Simulation summary

At the r2SCAN level, Si-site Al at the Si-core 90° partial (Shockley type, basal plane) in SiC (silicon carbide) (space group P6_3mc, No. 186) (4H polytype, Burgers vector 1/3⟨1-100⟩, line along ⟨11-20⟩, glide plane (0001), core structure: glide set, with the single-period reconstruction, one defect per 12.3 Å of line) (remark: this method missed its lab check in Si) shows a defect–dislocation binding energy for q = -1, positive for attraction of 0.45 eV.

At the HSE06 on r2SCAN geometries level, Pt_i at the 90° Shockley partial in Si (silicon) (space group Fd-3m, No. 227) (Burgers vector 1/6⟨112⟩, line along ⟨110⟩, glide plane (111), core structure: glide set, with the double-period reconstruction, one defect per 15.4 Å of line) (remark: the same calculation in r2SCAN missed its lab check) shows a defect–dislocation binding energy for q = 0, positive for attraction of 1.22 eV.

According to r2SCAN, Li interstitial at the Ga-core 30° Shockley partial dislocation in GaAs (gallium arsenide) (space group F-43m, No. 216) (Burgers vector 1/6⟨112⟩, line along ⟨110⟩, glide plane (111), core structure: glide set, with its core atoms paired along the line, one defect per 16.0 Å of line) (remark: this method missed its lab check in Si; includes the potential of a charged line, which depends on the cell) has a binding energy to the dislocation (positive = attractive) at a Fermi level 0.18 eV above the VBM of 0.71 eV and a binding energy to the dislocation (positive = attractive) at a Fermi level 0.88 eV above the VBM of 0.71 eV.

According to r2SCAN, Al-site Cd at a c-type TSD in AlN (aluminum nitride) (space group P6_3mc, No. 186) (b = [0001], line direction [0001], lowest-energy core found, one defect every 10.0 Å along the line) (remark: this method missed its lab check in Si) has a binding energy to the dislocation (positive = attractive) at a Fermi level 1.18 eV above the VBM of 3.28 eV and a binding energy to the dislocation (positive = attractive) at a Fermi level 3.33 eV above the VBM of 2.84 eV.

At the r2SCAN level, Te on Ge's site at the perfect screw dislocation in Ge (space group Fd-3m) (Burgers vector 1/2⟨110⟩, line along ⟨110⟩, core structure: glide set, reconstructed with a double period, one defect per 16.1 Å of line) (remark: this method missed its lab check in Si; the clean core has a lower form, which was corrected for; the clean dislocation would itself be charged) shows an Eb to the dislocation, attraction positive, EF − E_VBM = 48% of Eg, q = 0 at the core and +2 in the bulk of 1.09 eV.